Q: What does DFT-r2SCAN give for BaB₆ (Pm3̄m)?
A: The vibrational free energy (50 K) is 110 meV/atom, the vibrational free energy (100 K) is 110 meV/atom, the vibrational free energy (200 K) is 105 meV/atom, the vibrational free energy (298 K) is 96 meV/atom, the vibrational free energy (600 K) is 41 meV/atom and the vibrational free energy (1000 K) is -80 meV/atom.

Task: estimate the r2SCAN+U+rVV10 result for Cs2MoCl6 (Fm-3m).
Answer: highest phonon frequency 348 cm-1, highest longitudinal phonon frequency at gamma 345 cm-1, mean phonon frequency 144 cm-1, Debye temperature of the mean phonon frequency 276 K, widest phonon gap 40 cm-1 and zero point energy 26.7 meV/atom